Computed values

formula & symmetry & case & functional & remark & result \\
\hline
tetragonal LaGa$_3$Al(100) surface & I4mm, tetragonal & 4.5 Å thin film & HSE06 hybrid DFT & doubtful & density of states within about 0.2 eV of the Fermi level 0.612 states/eV per atom \\
orthorhombic TiNb$_2$Si$_6$(001) surface & C222, orthorhombic & 19.7 Å thin film & DFT (PBEsol) & - & density of states within about 0.2 eV of the Fermi level 0.502 states/eV per atom \\
hexagonal PdSn(11-20) surface & P6$_3$/mmc, hexagonal & 4.1 Å thin film & DFT (PBEsol) & doubtful & density of states within about 0.2 eV of the Fermi level 0.649 states/eV per atom \\
Ti2TaMo6 & C2/m & (100) surface, 7.7 Å film & DFT (PBEsol) & - & density of states within about 0.2 eV of the Fermi level 1.113 states/eV per atom \\
BaAuGa$_2$ & - & slab cut parallel to the (001) plane, with a thickness of about 14 Å, orientation given in the ordered crystal's own axes & HSE06 hybrid DFT & - & density of states within about 0.2 eV of the Fermi level 0.447 states/eV per atom \\
hexagonal Ti$_3$Pd$_3$Ge$_2$Si & P-62m, hexagonal & - & DFT (PBEsol) & - & density of states within about 0.2 eV of the Fermi level 0.513 states/eV per atom; shear modulus (Hill average) 77.18 GPa; Young's modulus (Hill average) 201.6 GPa; elastic constant C11 277.8 GPa; elastic constant C12 117.7 GPa; elastic constant C13 138.9 GPa \\
hexagonal W$_2$N$_3$ & P6$_3$/mmc, hexagonal & nanosheet, 3-layer slab & HSE12s & - & density of states within about 0.2 eV of the Fermi level 0.287 states/eV per atom \\
tetragonal CoPdZn$_2$(110) surface & P4/mmm, tetragonal & 6.2 Å thin film & r2SCAN meta-GGA & - & density of states within about 0.2 eV of the Fermi level 0.433 states/eV per atom; spin polarisation near the Fermi level -5.48 %; largest spin moment on one atom 1.620 μB \\